Calculated properties

1. CsIn₂O₄Tl (space group No. 82): r2SCAN meta-GGA electronic dielectric permittivity εel (r2SCAN meta-GGA) 4.40
2. CsGeH3 (space group P21/m): r2SCAN meta-GGA electronic dielectric permittivity εel (r2SCAN meta-GGA) 3.31
3. CdMgTe₄Zn₂ (space group No. 8): r2SCAN meta-GGA electronic dielectric permittivity εel (r2SCAN meta-GGA) 6.97
4. GaLa₃O₆ (space group No. 36): r2SCAN meta-GGA electronic dielectric permittivity εel (r2SCAN meta-GGA) 4.02
5. Ga₃Mo₄SSe₁₀ (space group No. 150): r2SCAN meta-GGA electronic dielectric permittivity εel (r2SCAN meta-GGA) 10.15
6. silicon carbide (space group No. 164): r2SCAN meta-GGA electronic dielectric permittivity εel (r2SCAN meta-GGA) 7.10; vs measured: SiC (3C, F-43m): electronic permittivity 6.52 (300 K)
7. BrGa₂Hg₄ITe₆ (space group No. 6): r2SCAN meta-GGA electronic dielectric permittivity εel (r2SCAN meta-GGA) 8.58
8. AlF₅Mg (space group No. 71): r2SCAN meta-GGA electronic dielectric permittivity εel (r2SCAN meta-GGA) 1.91
9. CdO₂Sr (space group No. 62): r2SCAN meta-GGA electronic dielectric permittivity εel (r2SCAN meta-GGA) 4.49
10. Be₂Se₃Zn (space group No. 119): r2SCAN meta-GGA electronic dielectric permittivity εel (r2SCAN meta-GGA) 5.84
11. Be₂MgTe₄Zn (space group No. 82): r2SCAN meta-GGA electronic dielectric permittivity εel (r2SCAN meta-GGA) 6.65
12. Cs₆Cu₂SeSi₂Te₇ (space group No. 8): r2SCAN meta-GGA electronic dielectric permittivity εel (r2SCAN meta-GGA) 4.45